Calculated properties

a shorted capacitor of polar (Pca21) ZrO2 (001) between RhAl(110) electrodes, 8 cation planes thick, CsCl-type RhAl strained to fit the film, abrupt single-domain model, polarization counted from cubic fluorite
functional: TASK on r2SCAN+rVV10 geometries
remark: not checked against measurements
out-of-plane electric field in the film (negative if it opposes the polarization): 3.3 MV/cm

hydroxylated bixbyite In2O3(111) substrate with 3.4 × 10¹⁴ bridging OH groups/cm², C atom (in C9H17N2Zr; bonded to 3 H and N; 1.8 Å above the adsorbate-free surface's top heavy atom; one of 3 alike) of the adsorbed product of the step O-H* + ZrCp(NMe2)3 → O-Zr(C5H5)(NMe2)2* + HNMe2, surface coverage 0.56 nm⁻²
functional: r2SCAN+rVV10
remark: the product may have lower forms
shortest bond length C-H: 1.09 Å
longest bond length C-H: 1.10 Å
bond length C-N: 1.47 Å

gaseous GaH(NH2)2, name: diamidohydridogallium
functional: binary-encounter-Bethe (BEB) theory on G0W0 levels//ωB97X-D3(BJ)
remark: not checked against measurements
electron energy at the peak of the ionization cross section: 78 eV

amorphous In-Ga-Zn-O (In:Ga:Zn = 2:1:1), O atom (bonded to 1 In and 2 Zn; 3.15 Å from the defect) at an O vacancy holding one H (charge -1; as H on metal; the missing O was bonded to 1 Ga and 2 Zn; nearest metals Zn at 1.6 Å, Ga at 1.6 Å, Zn at 2.6 Å, Zn at 2.7 Å and Zn at 3.4 Å)
functional: r²SCAN
remark: not checked against measurements; a learned potential made the glass; it may ionize in a larger cell; metals trap two of the electrons, and in HSE06 such forms are almost never as stable as charge +1; without the cell's charged background, about 0.2 eV higher per unit of positive charge; with the core hole its sign may differ
initial-state O 1s binding-energy shift (relative to its element's mean in the defect-free film): -0.67 eV
initial-state O 1s binding-energy shift (relative to the same atom without the defect): 0.13 eV

adsorbate-free Ir(111) surface, ordered monolayer of the amine C8H19N (R-NH2 → RNH2*, R = octyl), 5.24 molecules/nm², 1 per cell
functional: BEEF-vdW on rev-vdW-DF2 geometries
remark: not checked against measurements
work function of the uncoated surface: 5.72 eV

a-GaZnO (Ga:Zn = 2:1), Ga atom (bonded to 4 O; 2.46 Å from the defect) at interstitial H (charge +1; as a hydroxyl; nearest metals Ga at 2.4 Å, Ga at 2.5 Å, Zn at 2.5 Å, Ga at 2.6 Å and Ga at 3.4 Å)
functional: r²SCAN
remark: such values missed their lab check; a learned potential made the glass; includes a lasting rearrangement of the glass
quadrupole coupling C_Q of ⁷¹Ga: 8.1 MHz
field-gradient asymmetry η: 0.82

the gas-phase ligand exchange WH3Cl3 + SiH4 → WH4Cl2 + SiH3Cl
functional: transition-state theory with Eckart tunneling on r2SCAN-D4//ωB97X-D3(BJ)
remark: not checked against measurements
log10 of the rate constant in cm³ molecule⁻¹ s⁻¹ (100 °C, high-pressure limit): -22.5
log10 of the rate constant in cm³ molecule⁻¹ s⁻¹ (200 °C, high-pressure limit): -20.5
log10 of the rate constant in cm³ molecule⁻¹ s⁻¹ (300 °C, high-pressure limit): -19.2
log10 of the rate constant in cm³ molecule⁻¹ s⁻¹ (400 °C, high-pressure limit): -18.3

4H-SiC (P6_3mc), Mg-on-Si substitution neighboring a vanadium-on-Si substitution, 4H polytype, charge 0, spin 1/2, on the hexagonal site of Si and the quasi-cubic site of Si, about C1 symmetry, nucleus: Si with 4 C at 1.85 to 1.89 Å, 1.85 Å from the atom with the most spin, the lower in isotropic coupling's size of 2 such
functional: r2SCAN on HSE06 geometries
net spin on the atom (in its Voronoi cell): 0.000 electrons

SiMe3(NHSiMe3) adsorbed on aminated monoclinic HfO2(001), with 3.8 bridging NH2 and 3.8 bridging OH per nm², non-dissociative adsorption, θ = 0.95 nm⁻²
functional: rev-vdW-DF2//r2SCAN+rVV10
remark: not checked against measurements; the surface is metastable, as it has a lower form
adsorption energy (negative if bound): -0.74 eV

Al2O3/GaN(0001), Ga atom (bonded to 1 H at 1.65 Å and 3 N at 1.93 to 1.95 Å; bonded to the added H; 0.9 Å into the GaN from the interface at the Ga face (0001) of GaN) at an O vacancy with added H (charge +1; 0.7 Å into the amorphous Al2O3 from the interface at the Ga face (0001) of GaN) in a stack
functional: PBEsol ΔSCF on HSE06 geometries
remark: atoms' shifts narrowly missed their lab check; one small model of the interface; the glass has partly ordered
core-level Ga 2p binding-energy shift (relative to the mean line inside the GaN without the defect): 0.43 eV
initial-state part of the Ga 2p shift (relative to the mean line inside the GaN without the defect): 0.47 eV
final-state (screening) part of the Ga 2p shift (relative to the mean line inside the GaN without the defect): -0.04 eV

Si–O bond cleavage in Si(OH)2F-OH by H2O in the aqueous phase, in neat water with 3 additional explicit waters, associative route
functional: DLPNO-CCSD(T)/CBS//B3LYP-D4 plus ωB97M-V/SMD solvation
remark: this method missed its lab check
Gibbs energy of the reactant complex relative to the separated reactants (25 °C): 5.5 kJ/mol
Gibbs energy of the first transition state relative to the separated reactants (Si-O forms, 25 °C): 38.4 kJ/mol
Gibbs energy of the first intermediate relative to the separated reactants (adduct, 25 °C): 38.1 kJ/mol
Gibbs energy of the second transition state relative to the separated reactants (2 H transfers, 25 °C): 70.7 kJ/mol
Gibbs energy of the second intermediate relative to the separated reactants (adduct, 25 °C): 56.2 kJ/mol
Gibbs energy of the third intermediate relative to the separated reactants (adduct, 25 °C): 35.1 kJ/mol

amorphous In-Ga-Zn-O (In:Ga:Zn = 5:1:6), O atom (of those within 4 Å) whose 1s level changes most at an O vacancy (charge +2)
functional: r2SCAN ΔSCF
remark: not checked against measurements; a learned potential made the glass; some sites aren't minima in HSE06; some sites include a lasting rearrangement of the glass
scatter (1σ) of the core-level O 1s binding-energy shift (over 28 sites): 0.46 eV

amorphous In-Zn oxide (In:Zn = 1:5), In atom (bonded to 5 O; 3.69 Å from the defect) at an O vacancy holding one H (charge -1; as H on metal; the missing O was bonded to 2 In and 2 Zn; nearest metals Zn at 1.8 Å, In at 2.3 Å, In at 2.4 Å, Zn at 2.7 Å and Zn at 3.6 Å)
functional: r²SCAN
remark: not checked against measurements; a learned potential made the glass; it may ionize in a larger cell; metals trap two of the electrons, and in HSE06 such forms are almost never as stable as charge +1; without the cell's charged background, about 0.2 eV higher per unit of positive charge; with the core hole its sign may differ
initial-state In 1s binding-energy shift (relative to its element's mean in the defect-free film): 0.35 eV
initial-state In 1s binding-energy shift (relative to the same atom without the defect): 0.09 eV

the reaction Co(tmeda)Cl2* + SiI3* → Co(tmeda)Cl* + SiClI3* on Si-terminated CoSi2(111), tmeda: tetramethylethylenediamine
functional: harmonic transition-state theory on r2SCAN+rVV10//rev-vdW-DF2
remark: the same calculation in rev-vdW-DF2 missed its lab check on barriers; close to its periodic image, so may depend on the cell's size; the path may rise further; the barrier may be far too high, as the path may not begin at the reactant's lowest pose; only an estimate, as no saddle converged
log10 of the forward rate constant in s⁻¹ (200 °C, per site at unit coverages): -8.7
log10 of the forward rate constant in s⁻¹ (300 °C, per site at unit coverages): -5.0
log10 of the forward rate constant in s⁻¹ (400 °C, per site at unit coverages): -2.4

monoclinic ZrO2, Hf_Zr-N_O pair, charge 0, spin 1/2, on the O site with 3 Zr at a mean 2.09 Å, about C1 symmetry, nucleus: Zr with 6 O at 2.07 to 2.28 Å and 1 N at 2.12 Å, 2.12 Å from the atom with the most spin
functional: HSE
remark: this charge is never the stable one
quadrupole coupling eQVzz/h of ⁹¹Zr: -22.4 MHz
field-gradient asymmetry η: 0.58
net spin on the atom (in its Voronoi cell): 0.005 electrons
net s spin on the atom (in its PAW sphere): -0.002 electrons
net d spin on the atom (in its PAW sphere): -0.002 electrons
net f spin on the atom (in its PAW sphere): 0.001 electrons

2H-MoTe2 (P63/mmc) with Hf on 4.17% of the Mo sites (5.4×10²⁰ cm⁻³), bulk layered crystal, periodic array of neutral dopants, at the undoped r2SCAN+rVV10 lattice, site symmetry mm2, no spin-orbit coupling
functional: LAK on r2SCAN+rVV10 geometries
remark: not checked against measurements; another form is close in energy, and other methods may prefer it
magnetic moment per dopant: 2 μB
magnetic moment on Hf: 0.08 μB
magnetic moment on Hf's neighbors: -0.10 μB

amorphous In-Ga-Zn-O (In:Ga:Zn = 2:3:1), O atom (neighbours Ga at 1.89 Å (which has 4 O), Ga at 1.97 Å (4 O), In at 2.20 Å (5 O); 1.97 Å from the defect) at an O vacancy (charge +2; the missing O was bonded to 1 In and 2 Ga; nearest metals Ga at 2.0 Å, In at 2.0 Å, Ga at 3.0 Å, Ga at 3.1 Å and Ga at 3.5 Å), broadening of 1 eV, energy axis shifted so the ZnO peak matches experiment
functional: r2SCAN with half a core hole
remark: such values missed their lab check; a learned potential made the glass
onset of the O K-edge absorption (where the cross-section reaches 0.25 Mb): 531.79 eV
centroid of the O K-edge absorption (over 528 to 548 eV): 538.70 eV
peak energy of the O K-edge absorption (1st of 4 peaks): 533.7 eV
peak energy of the O K-edge absorption (2nd of 4 peaks): 536.9 eV
peak energy of the O K-edge absorption (3rd of 4 peaks): 539.5 eV
peak energy of the O K-edge absorption (4th of 4 peaks): 543.3 eV

amorphous In-Ga-Zn-O (In:Ga:Zn = 3:2:1), O atom (bonded to 2 In and 1 Ga; 3.27 Å from the defect) at an O vacancy (charge 0; the missing O was bonded to 2 In, 1 Ga and 1 Zn; nearest metals Zn at 1.5 Å, Ga at 1.7 Å, In at 2.2 Å, In at 2.7 Å and In at 3.2 Å)
functional: HSE06 on r2SCAN geometries
remark: such values missed their lab check; a learned potential made the glass
quadrupole coupling C_Q of ¹⁷O: 4.05 MHz

gaseous MnBr(CO)5, name: bromopentacarbonylmanganese
functional: binary-encounter-Bethe (BEB) theory on G0W0 levels//ωB97X-D3(BJ)
remark: not checked against measurements
peak total electron-impact ionization cross section: 22.5 Å²
electron energy at the peak of the ionization cross section: 90 eV

β-phase Si3N4(0001) with F and NH densities of 6.0 and 6.0 per nm², Cl atom (bonded to Al; accepting an H bond from N) of intact adsorbed AlMe2Cl, surface coverage 0.67 nm⁻²
functional: HSE06 ΔSCF on r2SCAN+rVV10 geometries
remark: not checked against measurements
core-level Cl 2p3/2 binding-energy shift (relative to Cl bonded to Al in gaseous AlMe2Cl): -1.33 eV

uncovered β-Ga2O3 (010) surface, ordered monolayer of the thiol C6H6S (R-SH → RS* + H*, R = phenyl, H* on a surface anion), 2.91 molecules/nm², 2 per cell
functional: r2SCAN+rVV10 on rev-vdW-DF2 geometries
remark: not checked against measurements; the uncoated surface has a lower, rebuilt form
reaction energy per molecule (from the uncoated surface and the gas, negative if favourable): -2.73 eV

polar orthorhombic (Pca21) HfO2 with Si on 6.25% of the cation sites and Sn on 6.25% of the cation sites, stress-free, one quasi-random Hf28Si2Sn2O64 cell, lowest unconstrained path found for polarization reversal in 32 formula units
functional: r2SCAN+rVV10
remark: not checked against measurements; the polar phase is strongly distorted; the path passes a structure below both polar states; the saddle is unconfirmed
switching barrier: 15.9 meV per formula unit

a-InGaZnO4 with OH coverage of 6.9 nm⁻², C atom (in a molecule with no bond to the surface; bonded to O and W; one of 6 alike) of intact adsorbed W(CO)6, surface coverage 0.86 nm⁻²
functional: r2SCAN ΔSCF on r2SCAN+rVV10 geometries
remark: its lab check passed, but had no case like this; one small patch, and a learned potential made the glass; the surface is metastable, as it has a lower form
core-level C 1s binding energy (from the vacuum level of the adsorbate-free surface, calibrated to one measured line): 292.34 eV

five-coordinate site of α-AlF3(01-12), ligand transfer F* + AlCl(CH3)2 → Cl* + AlF(CH3)2, which hands Cl to a top Al atom (originally bonded to 5 F), cell area 1.92 nm²
functional: r2SCAN+rVV10
remark: not checked against measurements
adsorption energy before reaction (negative if bound): -2.23 eV